DFT results

crystal, space group, case, theory, remark, result
C, Fd-3m, "Li on C's site, charge -3", r²SCAN, such values missed their lab check, "initial-state ΔEB(C 1s) w.r.t. perfect crystal (avg. of 3 atoms at r = 1.7 Å from defect center, lower-valued of 2 site types at this r) -5.91 eV; C 1s BE shift vs. defect-free bulk in the initial-state approximation (single atom 1.7 Å from the defect centre, higher-valued of 2 environments at this distance) -5.85 eV; ΔEB(C 1s) relative to the perfect crystal (initial state, mean of 11 atoms 2.5 Å from the defect centre) -2.64 eV"
4H-SiC, -, "hydrogen at an interstitial site adjacent to nitrogen at an interstitial site, 4H polytype, charge 0, on the C site with 4 Si at 1.88 to 1.90 Å", r²SCAN, such values missed their lab check, "initial-state chemical shift of the carbon 1s binding energy for one atom 0.8 Å from the centre of the defect, referenced to the perfect lattice 0.36 eV; ΔEB(C 1s) relative to the perfect crystal (initial state, mean of 2 atoms 2.5 Å from the defect centre) 0.05 eV; ΔEB(C 1s) relative to the perfect crystal (initial state, mean of 2 atoms 3.0 Å from the defect centre) -0.17 eV; initial-state C 1s core-level binding-energy shift relative to the perfect crystal (single atom 3.1 Å from the defect center, lower value of the 2 inequivalent sites at that distance) -0.37 eV; C 1s BE shift vs. defect-free bulk in the initial-state approximation (single atom 3.1 Å from the defect centre, higher-valued of 2 environments at this distance) 0.20 eV; initial-state chemical shift of the carbon 1s binding energy for one atom 3.6 Å from the centre of the defect, referenced to the perfect lattice -0.19 eV"